Computed values

| Crystal | Case | Functional | Remark | Result |
|---|---|---|---|---|
| single gas-phase pair of neutral Ni and Rh atoms | energies in the center-of-mass system, collision at zero impact parameter, lowest state found | scalar-relativistic LDA | not checked against measurements | minimum approach distance at an energy of 1 eV 1.589 Å; minimum approach distance at an energy of 3 eV 1.538 Å; minimum approach distance at an energy of 10 eV 1.418 Å; minimum approach distance at an energy of 30 eV 1.248 Å; minimum approach distance at an energy of 100 eV 1.024 Å; minimum approach distance at an energy of 300 eV 0.810 Å |
| an isolated pair of neutral Co and Y atoms | lowest electronic state found, head-on collision, by centre-of-mass energy | scalar-relativistic MP2 | not checked against measurements; far from CCSD(T), as second order isn't enough | minimum approach distance at an energy of 30 eV 1.196 Å |